DFT results

- atomic chlorine on bare m-HfO2(001), coverage of 0.95 nm⁻²: r2SCAN+rVV10 (remark: the surface is metastable, as it has a lower form; a bond of the surface opens) shortest bond from adsorbate Cl to surface Hf 2.49 Å